First-principles data

Formula & Space group & Case & Method & Remark & Result \\
\hline
4H-carborundum & P6$_{3}$mc, no. 186 & chlorine-vacancy pair (Cl$_\text{C}$–v$_\text{Si}$), most favourable atomic arrangement for each defect charge & HSE06 & not checked against measurements & P$_{min}$ (q = 0), lowest principal value of the elastic dipole tensor P$_{ij}$ (P > 0 for expansion) 7.2 eV; middle principal value of the elastic dipole tensor P$_{ij}$ at q = 0 (positive = expands the crystal) 11.2 eV; elastic dipole tensor, max. principal value (q = 0, > 0 for expansion) 15.0 eV \\
alpha-Al2O3 & R-3c & N on O's site next to Zn on Al's site, in its lowest form at each charge & DD-r2SCAN & the supercell may bias an open shell's anisotropy; not checked against measurements & lowest eigenvalue of the elastic dipole tensor in charge state -1, with the Fermi level at the VBM (positive for lattice expansion) 5.6 eV; elastic dipole tensor, middle principal component, q = -1, E$_{F}$ at VBM, positive if the defect expands the lattice 17.4 eV; elastic dipole tensor, max. principal value (q = -1, E$_{F}$ at VBM, > 0 for expansion) 17.8 eV \\
α-gallium mononitride & - & boron-manganese pair (B$_\text{Ga}$–Mn$_\text{Ga}$), most favourable atomic arrangement for each defect charge & DD-r2SCAN & not checked against measurements & lowest eigenvalue of the elastic dipole tensor in charge state +1, with the Fermi level at the VBM (positive for lattice expansion) -21.9 eV; elastic dipole tensor, middle principal component, q = +1, E$_{F}$ at VBM, positive if the defect expands the lattice -18.5 eV; elastic dipole tensor, max. principal value (q = +1, E$_{F}$ at VBM, > 0 for expansion) -11.1 eV \\
ordered Hf$_{0.5}$Zr$_{0.5}$O$_{2}$ & Pc, no. 7 & aluminum-titanium pair (Al$_\text{Zr}$–Ti$_\text{Hf}$), ordered alloy, lowest-energy configuration for each charge state & DD-r2SCAN & the pair may not be bound; the supercell may bias an open shell's anisotropy; not checked against measurements & lowest eigenvalue of the elastic dipole tensor in charge state -3, with the Fermi level at the VBM (positive for lattice expansion) -2.3 eV; elastic dipole tensor, middle principal component, q = -3, E$_{F}$ at VBM, positive if the defect expands the lattice 2.3 eV; elastic dipole tensor, max. principal value (q = -3, E$_{F}$ at VBM, > 0 for expansion) 12.1 eV \\
monoclinic zirconium(IV) oxide & P2$_{1}$/c, no. 14 & gallium-fluorine pair (Ga$_\text{Zr}$–F$_\text{i}$), most favourable atomic arrangement for each defect charge & DD-r2SCAN & not checked against measurements & lowest eigenvalue of the elastic dipole tensor in charge state -2, with the Fermi level at the VBM (positive for lattice expansion) -8.1 eV; elastic dipole tensor, middle principal component, q = -2, E$_{F}$ at VBM, positive if the defect expands the lattice -4.0 eV; elastic dipole tensor, max. principal value (q = -2, E$_{F}$ at VBM, > 0 for expansion) 7.0 eV \\
wurtzite AlN & P63mc & B on Al's site next to S on N's site, in its lowest form at each charge & r²SCAN & not checked against measurements & lowest eigenvalue of the elastic dipole tensor in charge state -1, with the Fermi level at the VBM (positive for lattice expansion) 2.7 eV; elastic dipole tensor, middle principal component, q = -1, E$_{F}$ at VBM, positive if the defect expands the lattice 6.2 eV; elastic dipole tensor, max. principal value (q = -1, E$_{F}$ at VBM, > 0 for expansion) 20.1 eV \\
low quartz (silicon(IV) oxide) & - & phosphorus-zirconium pair (P$_\text{Si}$–Zr$_\text{Si}$), most favourable atomic arrangement for each defect charge & DD-r2SCAN & not checked against measurements & lowest eigenvalue of the elastic dipole tensor in charge state +1, with the Fermi level at the VBM (positive for lattice expansion) -4.1 eV; elastic dipole tensor, middle principal component, q = +1, E$_{F}$ at VBM, positive if the defect expands the lattice 3.3 eV; elastic dipole tensor, max. principal value (q = +1, E$_{F}$ at VBM, > 0 for expansion) 9.7 eV \\
C-type yttrium sesquioxide & - & fluorine-germanium pair (F$_\text{O}$–Ge$_\text{Y}$), most favourable atomic arrangement for each defect charge & r²SCAN & not checked against measurements & lowest eigenvalue of the elastic dipole tensor in charge state +2, with the Fermi level at the VBM (positive for lattice expansion) -9.9 eV; elastic dipole tensor, middle principal component, q = +2, E$_{F}$ at VBM, positive if the defect expands the lattice -9.4 eV; elastic dipole tensor, max. principal value (q = +2, E$_{F}$ at VBM, > 0 for expansion) -5.9 eV \\
HfSiO4 & I41/amd & B on Si's site next to Y on Hf's site, in its lowest form at each charge & DD-r2SCAN & the pair may not be bound; not checked against measurements & lowest eigenvalue of the elastic dipole tensor in charge state -2, with the Fermi level at the VBM (positive for lattice expansion) 2.2 eV; elastic dipole tensor, middle principal component, q = -2, E$_{F}$ at VBM, positive if the defect expands the lattice 5.8 eV; elastic dipole tensor, max. principal value (q = -2, E$_{F}$ at VBM, > 0 for expansion) 6.0 eV \\
monoclinic hafnium(IV) oxide & P2$_{1}$/c, no. 14 & tantalum-yttrium pair (Ta$_\text{Hf}$–Y$_\text{Hf}$), most favourable atomic arrangement for each defect charge & HSEsol & the supercell may bias an open shell's anisotropy; not checked against measurements & lowest eigenvalue of the elastic dipole tensor in charge state +1, with the Fermi level at the VBM (positive for lattice expansion) 1.3 eV; elastic dipole tensor, middle principal component, q = +1, E$_{F}$ at VBM, positive if the defect expands the lattice 3.6 eV; elastic dipole tensor, max. principal value (q = +1, E$_{F}$ at VBM, > 0 for expansion) 5.2 eV \\